Calculated properties

| formula | space group | case | functional | remark | result | experiment |
|---|---|---|---|---|---|---|
| bare monoclinic ZrO2(-111) | - | surface Zr atom (bonded to 5 O, and to F of the adsorbate; 1.0 Å below the adsorbate-free surface's top heavy atom) beside reacted NF3 (split into NO (with O from the slab, with no bond to the surface) and 3 × F (on Zr)), coverage 0.75 per nm² | PBEsol ΔSCF on r2SCAN+rVV10 geometries | its lab check passed, but had no case like this; its calibration, in a metal, may not carry over; other products may be lower; less sure for a transition metal in a compound | core-level Zr 3d5/2 binding energy (from the vacuum level of the adsorbate-free surface, calibrated to one measured line) 186.79 eV | - |
| Mo(110) precovered with 0.5 ML O in threefold hollow sites (2×1), with 14.3 F/nm² then adsorbed | - | 1.12 nm² surface cell | r2SCAN+rVV10 | a rebuilt layer, which a real surface needn't reach | mean Bader charge before the modification (surface Mo bonded to 2 F of the added atoms) 0.37 e; mean Bader charge after the modification (surface Mo bonded to 2 F of the added atoms) 0.99 e; mean length of the intact back bonds to Mo, O before the modification (surface Mo bonded to 2 F of the added atoms) 2.657 Å; mean length of the intact back bonds to Mo, O after the modification (surface Mo bonded to 2 F of the added atoms) 2.694 Å | - |
| a-SiO2 (4.1 OH/nm²) | - | reaction O-[C6H15Si]* + MoCl5 → O-MoCl4* + [C6H15Si]Cl at a full inhibitor layer of (tert-butyl)(dimethylamino)dimethylsilane (bound by SiMe2(tBu)(NMe2) + H* → SiC6H15* + C2H7N; 2.1 per nm²), 1.45 nm² periodic slab, gas held at 10 Pa | transition-state theory on HSE06-D3(BJ)//r2SCAN+rVV10 | not checked against measurements; a higher saddle may lie on the way; one patch of a glass that a learned potential made; the slab has a lower form; with estimated vibrations | log10 of the net rate per site in s⁻¹, ignoring competing reactions (250 °C) -24.9; log10 of the net rate per site in s⁻¹, ignoring competing reactions (400 °C) -19.7; log10 of the net rate per site in s⁻¹, ignoring competing reactions (550 °C) -16.3 | - |
| a-InGaZnO4 cooled at a rate of 270 × 10¹² K/s | - | In atom (neighbours O at 2.09, 2.11, 2.13, 2.15 and 2.25 Å; nearest metal Ga at 2.97 Å; 2.03 Å from the defect) at an O vacancy (charge +1; the missing O was bonded to 2 In and 1 Ga; nearest metals Ga at 1.8 Å, In at 2.0 Å, In at 2.5 Å, Ga at 3.5 Å and In at 3.5 Å) | HSE06 on r2SCAN geometries | not checked against measurements; a learned potential made the glass; this method's Ga and In couplings were 30 to 70% too small in two measured radicals; the isotropic part lacks core polarization; this form is never the stable one in HSE06 | isotropic ¹¹⁵In hyperfine coupling 420 MHz; principal ¹¹⁵In hyperfine value (smallest in size) 394 MHz; principal ¹¹⁵In hyperfine value (middle in size) 396 MHz; principal ¹¹⁵In hyperfine value (largest in size) 470 MHz | - |
| Al + Ir system (two neutral atoms in free space) | - | lowest electronic state found, relative to the separated-atom limit | scalar-relativistic r2SCAN | not checked against measurements; lacks spin-orbit coupling, which matters here | interaction energy (0.9 Å apart) 179.3 eV; interaction energy (1 Å apart) 112.1 eV; interaction energy (1.1 Å apart) 70.06 eV; interaction energy (1.2 Å apart) 43.26 eV; interaction energy (1.3 Å apart) 26.40 eV; interaction energy (1.4 Å apart) 15.68 eV | - |
| In-Ga-Zn oxide (amorphous, 5:1:6 metal atomic ratio) | - | In atom (bonded to 5 O at 2.03 to 2.24 Å), pristine, quenched model 4 | r2SCAN with semicore states | such values missed their lab check, which had only other elements; a learned potential made the glass | quadrupole coupling C_Q of ¹¹⁵In 210 MHz | - |
| gaseous MoMeCl3 | - | name: trichloro(methyl)molybdenum | ωB97X-D3(BJ) | - | zero-point energy 1.072 eV; lowest harmonic wavenumber 93 cm-1; highest harmonic wavenumber 3134 cm-1 | - |
| LaZn2 | Imma | r2SCAN structure, axes a < c < b | HSE06 + Boltzmann transport with a constant mean free path | the same calculation in r2SCAN missed its lab check | ordinary weak-field Hall coefficient at 295 K (negative if electron-like) (field along a) -0.546 ×10⁻¹⁰ m³/C; ordinary weak-field Hall coefficient at 295 K (negative if electron-like) (field along b) -2.39 ×10⁻¹⁰ m³/C; ordinary weak-field Hall coefficient at 295 K (negative if electron-like) (field along c) 4.78 ×10⁻¹⁰ m³/C; ordinary weak-field Hall coefficient at 295 K (negative if electron-like) (averaged over directions) 0.614 ×10⁻¹⁰ m³/C | - |
| bare Ru(0001) | - | surface Ru atom (bonded to 9 Ru, and to Br of the adsorbate; level with the adsorbate-free surface's top heavy atom; one of 9 alike) beside reacted SiBr4 (split into BrSi (on Ru) and 3 × Br (on Ru)), coverage 0.99 per nm² | PBEsol ΔSCF on r2SCAN+rVV10 geometries | its lab check passed, but had no case like this; other products may be lower | core-level Ru 3d5/2 binding energy (from the Fermi level, calibrated to one measured line) 279.77 eV; core-level Ru 3d5/2 binding-energy shift (relative to the substrate's own line) -0.22 eV | - |
| isolated HfO2(011) slab of 5 cation layers cleaved from the bulk polar orthorhombic Pmn21 phase | - | indexed on a 3.4 × 5.1 × 3.8 Å cell, 1×2 cell, with 1 × (O²⁻ added on the positive face and O²⁻ taken off on the negative face) per 87 Å² cell | PBEsol on r2SCAN+rVV10 geometries | not checked against measurements; it may have no barrier to the lower form; only metastable | vacuum level at the polarization's positive face minus that at its negative face -0.49 eV | - |
| gaseous TeCl(OiPr) | - | - | PBE0-D3(BJ) | - | dipole moment 2.24 D; HOMO energy -6.27 eV; computed HOMO-LUMO gap 4.12 eV; zero-point energy 260.0 kJ/mol; standard entropy at 298 K 393 J/(mol K); harmonic wavenumber of the strongest infrared band 1137 cm-1 | - |
| trivalent Si center back-bonded to two Si atoms and one O atom near the Si(001)/Al2O3 interface | - | 0.6 Å into the Si from interface 1, the upper (001) face of Si against Al2O3, total charge +1, reaction: Si-H + H on an anion → bare Si + H2 | HISS + transition-state theory with a kT/h prefactor | one path at one site in one model; the same calculation in HSE06 missed its lab check | log10 of the zero-point-corrected forward rate per second (at 125 °C) -2.6; log10 of the zero-point-corrected forward rate per second (at 400 °C) 4.0 | - |
| a-Al2O3 (7.2 OH/nm²) | - | reaction O-[C3H9Si]* + Mo(NMe2)4 → O-Mo(NMe2)3* + [C3H9Si]NMe2 (Mo(NMe2)4 = tetrakis(dimethylamido)molybdenum) at a full inhibitor layer of (dimethylamino)trimethylsilane (bound by SiMe3(NMe2) + H* → SiC3H9* + C2H7N; 2.7 per nm²), less one molecule per cell,, 1.11 nm² periodic slab, gas held at 10 Pa | transition-state theory on r2SCAN+rVV10 | not checked against measurements; an unconfirmed saddle; one patch of a glass that a learned potential made; the separated products may be too high; the slab has a lower form; with estimated vibrations | log10 of the net rate per site in s⁻¹, ignoring competing reactions (150 °C) -18.6; log10 of the net rate per site in s⁻¹, ignoring competing reactions (250 °C) -16.0; log10 of the net rate per site in s⁻¹, ignoring competing reactions (350 °C) -14.1 | - |
| polar orthorhombic (Pca21) Hf0.5Zr0.5O2 with Cr on 6.25% of the cation sites and compensating vacancies on 1.56% of the O sites | - | at zero stress, single quasirandom Hf15Zr15Cr2O63 supercell without domain walls, tensor axes: 1 long axis, 3 along P (P = 0 in fluorite) | DFT (PBEsol) | not checked against measurements | elastic constant C44 81 GPa; elastic constant C55 73 GPa; elastic constant C66 117 GPa | - |
| β-Si3N4(0001) surface with 6.0 NH2 and 6.0 NH groups per nm² | - | etch step (*N)2(*NH)SiF + CHF3(g) → (*N)2SiF2 + *NH(CHF2) (CHF3 breaking the Si-N back bond (to *NH)), 1.50 nm² surface cell | rev-vdW-DF2//r2SCAN+rVV10 | r2SCAN+rVV10 missed its lab check on barriers | activation barrier (from the adsorbed state) 4.36 eV; transition-state energy (relative to the separated reactants) 4.07 eV; reverse barrier 1.32 eV; overall barrier (largest rise from any state to a later one) 4.36 eV | - |
| adsorbed CH2C(CH)CH2 on Si-terminated tetragonal MoSi2(112) | - | - | r2SCAN+rVV10//rev-vdW-DF2 | the same calculation in rev-vdW-DF2 missed its lab check | formation energy (against CH4(g) and H2(g)) 3.74 eV | - |
| In-Ga-Zn oxide (amorphous, 1:1:2 metal atomic ratio) | - | In atom (neighbours O at 2.05, 2.14, 2.15, 2.16, 2.29 and 2.48 Å; nearest metal Zn at 2.98 Å), pristine, quenched model 5 | LAK ΔSCF on r2SCAN geometries | not checked against measurements; a learned potential made the glass | core-level In 3d binding-energy shift (relative to its element's mean in the defect-free film) -0.14 eV | - |
| diamond cubic Si | Fd-3m | Ni on Si's site | r2SCAN with HSE06 band edges | less sure for a partly filled d or f shell; this method missed its lab check | transition level above valence band (0/-1) 0.73 eV; transition level below conduction band (0/-1) 0.41 eV | Si (Fd-3m): defect level above the valence band = 0.76 eV (for Ni, acceptor), defect level below the conduction band = 0.45 eV (for Ni, acceptor, (0/-), substitutional, activation enthalpy, DLTS) |
| wurtzite AlN alloyed with Mg and Ti at 16.7% and 16.7% of the cation sites, respectively | - | (0001) film, biaxial strain ε = -1%, one quasi-random cation arrangement in an Al32Mg8Ti8N48 cell | r2SCAN+rVV10 | not checked against measurements | longitudinal sound speed along c at open circuit 9.68 km/s | - |
| diffusion of the Mo vacancy along the coincidence interface of tetragonal MoSi2(110) with β-Si3N4(0001) | - | domain-matched at 3:1 surface unit cells, 29.9° twist, Si3N4 carrying strains of 3.1% and 2.8% | RPBE | the same calculation in r2SCAN missed its lab check; an idealized interface | migration barrier (along [-111]) 3.18 eV; migration barrier (in the plane, perpendicular to [-111]) 3.18 eV; migration barrier in the easiest direction minus the bulk's -2.15 eV; migration barrier in the easiest direction minus the bulk's, plus the segregation energy -3.99 eV | - |
| non-crystalline In-Zn oxide of metal composition In:Zn = 1:3 | - | O atom (bonded to 3 In and 1 Zn; to 3 In and 2 Zn without the defect; 2.68 Å from the defect) at an O vacancy holding two H (charge +2; as one H on metal and a hydroxyl; the missing O was bonded to 3 In and 1 Zn; nearest metals Zn at 2.1 Å, In at 2.1 Å, In at 2.2 Å, In at 2.7 Å and Zn at 2.8 Å) | LAK on r2SCAN geometries | such values missed their lab check; a learned potential made the glass | quadrupole coupling C_Q of ¹⁷O 5.24 MHz | - |
| non-crystalline In-Ga oxide of metal composition In:Ga = 2:1 | - | metal with the most spin at an O vacancy (charge +1) | HSE06 on r2SCAN geometries | not checked against measurements; a learned potential made the glass; this method's Ga and In couplings were 30 to 70% too small in two measured radicals; the isotropic part lacks core polarization; such forms are almost never the stable ones; most sites may ionize in a larger cell; some sites aren't minima in HSE06 | isotropic ¹¹⁵In hyperfine coupling (mean over 9 sites where that is In) 2646 MHz; isotropic ¹¹⁵In hyperfine coupling (lowest of 9 sites where that is In) 1541 MHz; isotropic ¹¹⁵In hyperfine coupling (highest of 9 sites where that is In) 4386 MHz; scatter (1σ) of the isotropic ¹¹⁵In hyperfine coupling (over 9 sites where that is In) 988 MHz | - |
| carbon-doped oxide (SiCOH) with two CH3 for every three Si (amorphous Si27C18O45H54 model) | - | one HF molecule, at one supercell's bottleneck, with a closest H–H contact of 2.20 Å and its centre 2.43 Å from the nearest atom of the empty host | rev-vdW-DF2 on r2SCAN+rVV10 geometries | not checked against measurements; the glass is a bond-switching model; a lower path may be missing | barrier to permeation (highest point of the easiest path through the glass, relative to the free gas) -0.19 eV; barrier to diffusion (highest point of the easiest path through the glass, relative to the lowest site) 0.33 eV | - |
| GeO2 | P4_2/mnm, tetragonal | [10-1](101) slip, glide plane in the 0.74 Å interlayer gap | LDA on r2SCAN geometries | not checked against measurements | unstable stacking fault energy (relaxed only along the normal) 4201 mJ/m² | - |